RbIrO$_{4}$ (rubidium iridium oxide) [C2/c, monoclinic]
functional: r²SCAN
conduction-band effective mass at 12° from the c axis: 6.8 m_0
m$_{n}$* at 12° to the bc-plane normal: 8.6 m_0

K$_{2}$VBr$_{4}$ (potassium vanadium bromide) [Cmmm, orthorhombic]
functional: HSE
largest absolute integrated magnetization in any V atomic sphere: 2.63 μ_B

V5Rh6Zn [Immm]
functional: r²SCAN
EFG V$_{zz}$ (Zn): 1.26 ×10²¹ V/m²
EFG asymmetry parameter η at the Zn site: 0.03
Zn NQCC (absolute value): 3.72 MHz
highest zero-field quadrupole resonance frequency of the Zn nuclei: 1.12 MHz

CsV2O4(IO3)3 [Ima2]
functional: r2SCAN shifted to the HSE06 gap
calculated E$_{onset}$ − E$_{g}$: 0.03 eV
direct optical absorption onset E$_{onset}$ at 10 μm⁻¹: 3.25 eV
absorption coefficient at 589 nm from direct transitions: 0.00 per μm
ideal solar cell efficiency for a 0.5 μm thick absorber with direct absorption only: 7.8 %

KSO3Cl [P-3m1]
functional: r2SCAN shifted to the HSE06 gap
static index of refraction (electronic only): 1.55
high-frequency dielectric constant ε$_{∞}$: 2.39
index of refraction at 589 nm: 1.56
long-wavelength birefringence: 0.091
Δn(589 nm): 0.100
Abbe value: 56

CaBiInBr$_{6}$ (calcium bismuth indium bromide) [P-31c, trigonal]
functional: r2SCAN+rVV10
EFG V$_{zz}$ (Ca): 0.138 ×10²¹ V/m²
EFG asymmetry parameter η at the Ca site: 0.00
Ca NQCC (absolute value): 0.136 MHz
highest zero-field quadrupole resonance frequency of the Ca nuclei: 0.029 MHz
EFG V$_{zz}$ (Bi): 0.96 ×10²¹ V/m²
EFG asymmetry parameter η at the Bi site: 0.00

CrSn$_{2}$F$_{6}$ (chromium tin fluoride) [P-1, triclinic]
functional: r2SCAN+U+rVV10
single-crystal elastic constant C44: 18.9 GPa
single-crystal elastic constant C55: 19.8 GPa
single-crystal elastic constant C66: 15.6 GPa
single-crystal elastic constant C14: 3.5 GPa
single-crystal elastic constant C15: -4.9 GPa
single-crystal elastic constant C16: 4.0 GPa

Li$_{3}$DySb$_{2}$ (lithium dysprosium antimonide) [P-3m1, trigonal]
functional: r²SCAN
CIELAB lightness: 71
a*: 2
CIELAB b* (+ yellow, − blue): 3
chroma in the CIE L*a*b* colour space: 4